Computed values

Within HSE, a vacancy of Te next to interstitial H in zinc-blende CdTe (F-43m) (in its lowest form at each charge) (remark: a charge isn't stable at this strain; not checked against measurements) is found to have a CTL (+1/-1) referenced to the valence band edge, cell volume changed hydrostatically by +1.5% of 1.549 eV, a defect level (+1/-1) above Ev with +2% biaxial strain in the (001) plane, in the energetically preferred orientation of 1.436 eV and an ε(+1/-1) − E_VBM for the lowest-energy orientation under [110] uniaxial stress at +1% strain of 1.469 eV.
A Ge–S defect pair (GeSi–SO) in quartz (SiO2) (P3221) (charge -1, spin 1/2, about C1 symmetry, nucleus: O with 1 Si at 1.58 Å and 1 Ge at 1.82 Å, 1.82 Å from the atom with the most spin) was studied in r²SCAN on HSE06 geometries (remark: a lower, rearranged state exists; in a test radical the isotropic part was over 25% off the all-electron value), where its a_iso(¹⁷O) equals -29.1 MHz and its ¹⁷O anisotropic HFCC A_aniso (A∥ = A_iso + 2A_aniso) equals -2.35 MHz.
Within RPBE on r²SCAN geometries, Mg-for-Ti substitution in amorphous Ti38B25N37 (average over sites) (remark: not checked against measurements; a learned potential made the glass; some hops don't start from their lowest state; sites were chosen for an easy hop of the host's atom) is found to have an Eb(solute–V_Ti), neighbouring pair, positive for attraction of 0.21 eV, an activation barrier for a jump into an adjacent vacant Ti site of 0.28 eV and a Q − Q_self for the vacancy hop, with Ti as the self-diffusing atom (barrier difference less binding) of -1.28 eV.
the product complex of the gas-phase protolysis YCp3 + HI → YCp2I + CpH (in the singlet electronic state) was studied in PW6B95-D3(BJ)//ωB97X-D3(BJ) (remark: not checked against measurements), where its enthalpy change from the free reactants at 298 K equals -104.5 kJ/mol.
the gas-phase reaction Fe(Me-amd)3 + H2O → Fe(OH)(Me-amd)2 + HMe-amd (Me-amd: N,N'-dimethylacetamidinato) was studied in transition-state theory on r²SCAN-D4//PBE0-D3(BJ) (remark: not checked against measurements; the saddle lies below the separated products; a ground state's spin is unsure; the barrier from the reactants' complex may be much higher), where its log10 k_eff (s⁻¹) per molecule at 100 Pa co-reactant pressure and 200 °C equals 1.7, its log10 k_eff (s⁻¹) per molecule at 100 Pa co-reactant pressure and 300 °C equals 1.8 and its log10 k_eff (s⁻¹) per molecule at 100 Pa co-reactant pressure and 400 °C equals 1.8.
the aqueous-phase reaction of HF2⁻ with Si(SiH3)(OH)2-SiH3 (Si cluster model) that breaks the Si-Si bond (associative attack at 1 molar etchant, with 2 more water molecules included explicitly) was studied in ωB97M-V/SMD//B3LYP-D4 (remark: this method missed its lab check; the change with temperature is unreliable), where its Δ‡G at 80 °C (greatest increase from the reactants or any preceding local minimum) equals 61.3 kJ/mol and its per-bond log10 TST rate (rate in s⁻¹) for 1 M etchant at T = 80 °C equals 3.8.
Within HSE, a F–Y defect pair (FO–YHf) in baddeleyite-type HfO2 (net charge +1, electron spin 1/2, host O site with 3 bonds to Hf averaging 2.08 Å, symmetry close to C1) is found to have a spin population summed over all F atoms of 0.00 electrons, a spin population summed over all Hf atoms of -0.04 electrons, a spin population summed over all O atoms of 1.03 electrons and a spin population summed over all Y atoms of 0.00 electrons.
niobium cluster (n = 6) on a bare alpha-phase Al2O3(0001) substrate (non-reacted adsorption configuration) was studied in rev-vdW-DF2 (remark: the same calculation in r2SCAN+rVV10 missed its lab check; the flat form isn't level), where its E(heaped or upright) − E(flat-lying) equals -0.20 eV.